According to HSE06 hybrid DFT, Ni₅AuIn₉ (P31m) has a computed VBM–CBM gap of 0.00 eV.